amorphous SiO₂ with 4.1 F/nm², ligand transfer F* + In(CH3)3 → CH3* + InF(CH3)2, which hands CH3 to a top Si atom (originally bonded to 3 O and 1 F), surface unit cell of 1.45 nm²
functional: r2SCAN+rVV10
remark: one patch of a glass that a learned potential made; the surface is metastable, as it has a lower form
zero-point correction to the activation barrier from the adsorbed state: 0.02 eV
ZPE correction to the transition-state energy (vs. separated reactants): 0.06 eV
zero-point energy change upon adsorption prior to reaction: 0.03 eV
ZPE correction to the reaction energy (separated reactants → separated products): 0.03 eV

β-Si3N4(0001) with 6.0 F and 6.0 NH per nm², ligand transfer F* + AlCl(CH3)2 → Cl* + AlF(CH3)2, which hands Cl to a top Si atom (originally bonded to 3 N and 1 F), 1.50 nm² cell
functional: r2SCAN+rVV10
zero-point correction to the activation barrier from the adsorbed state: -0.01 eV
ZPE correction to the transition-state energy (vs. separated reactants): 0.03 eV
zero-point energy change upon adsorption prior to reaction: 0.04 eV
ZPE correction to the reaction energy (separated reactants → separated products): -0.02 eV

GaN(101̄0) with all top-layer Ga and N atoms singly terminated by OH and H, respectively, etch step *Ga + *NH + HF(g) + H2O(g) → *Ga-F + *NH-H + H2O(g) (HF splitting its H-F bond over Ga and NH, with H2O as the proton's relay), 0.99 nm² supercell
functional: r2SCAN+rVV10
remark: other bonds change too; the saddle may be that of another motion
ZPE correction to the activation energy from the adsorbed state: -0.01 eV
zero-point energy correction to the TS energy with respect to the isolated reactants: 0.16 eV

otherwise H-covered Si(001)-2×1, reaction GeH3SiH3(g) → GeH2SiH3* + H* (dissociative adsorption) at the two atoms of one dimer (bare Si and bare Si), 2.36 nm² cell
functional: r2SCAN+rVV10
zero-point energy correction to the activation barrier from the adsorbed state: -0.02 eV
ZPE correction to the TS energy (relative to separated reactants): -0.01 eV
ZPE(adsorbed pre-reaction complex) − ZPE(separated reactants): 0.02 eV
ZPE correction to the reaction energy, separated reactants to product: 0.05 eV

3C-SiC(001) 2×1 covered by H, reaction SiH2Cl2(g) + H* → SiH2Cl* + HCl(g) (exchange with a surface group; the two bonds swap partners) at a surface Si atom, surface cell area 1.52 nm²
functional: r2SCAN+rVV10
zero-point energy correction to the activation energy from the adsorbed state: -0.09 eV
ZPE correction to the transition state energy, referenced to the separated reactants: -0.07 eV
ZPE shift of the initial-state adsorption energy (before reaction): 0.02 eV
ZPE correction to the reaction energy, separated reactants → separated products: -0.06 eV

H-terminated Ge(110) (one H per surface Ge atom), etch step (*Ge)(*GeH)2GeF + HF(g) + HF(g) → (*GeH)2GeF2 + *GeH + HF(g) (HF breaking the Ge-Ge back bond, with a second HF as the proton's relay), 1.36 nm² supercell
functional: r2SCAN+rVV10
remark: the relay never takes the proton
ZPE correction to the activation energy from the adsorbed state: -0.10 eV
zero-point energy correction to the TS energy with respect to the isolated reactants: 0.04 eV

hydroxylated monoclinic ZrO₂(1̄11) surface bearing 4.5 bridging OH per nm², reaction O-H* + Zr(MeCp)2Me(OMe) → O-Zr(MeCp)2(OMe)* + CH4 (first ligand exchange), 1.33 nm² surface cell
functional: r2SCAN+rVV10
zero-point energy correction to the activation barrier from the adsorbed state: -0.14 eV
ZPE correction to the TS energy (relative to separated reactants): -0.11 eV
ZPE correction to the reaction energy from separated reactants to separated products: -0.05 eV